r²SCAN gives LiLaTa2O7 (I-4m2, No. 119) a formation energy per atom of -3.19 eV atom⁻¹.
r²SCAN gives cobalt hydroxide (C2/m, No. 12) a formation energy per atom of -1.05 eV atom⁻¹. Measurements on Co(OH)2 (P-3m1) find a formation enthalpy of -1.119 eV/atom (298 K).
r²SCAN gives ScVO3 (Cc) a formation energy per atom of -3.22 eV atom⁻¹.
r²SCAN+U predicts that LiFeSi2O6 (P-4) has a formation energy per atom of -2.58 eV atom⁻¹.
r²SCAN+U gives Ca5Ti5Ge2F38 (P-1, No. 2) a formation energy per atom of -3.64 eV atom⁻¹.
r²SCAN gives FeNiGe (P-62m, No. 189) a formation energy per atom of -0.10 eV atom⁻¹.
PBE gives Sc2TiCrC4 (Immm, No. 71) a formation energy per atom of -0.44 eV atom⁻¹.
r²SCAN gives ReRu4B5 (Amm2, No. 38) a formation energy per atom of -0.32 eV atom⁻¹.
r²SCAN+U predicts that Cs2Co2O5 (Cmc2_1, No. 36) has a formation energy per atom of -1.23 eV atom⁻¹.
HSEsol gives Cd2GeSe4 (I-4) a formation energy per atom of -0.55 eV atom⁻¹.
r²SCAN predicts that NaSbSe2 (Fdd2, No. 43) has a formation energy per atom of -0.75 eV atom⁻¹.
r²SCAN predicts that WRu3Ga2 (P-3m1, No. 164) has a formation energy per atom of -0.31 eV atom⁻¹.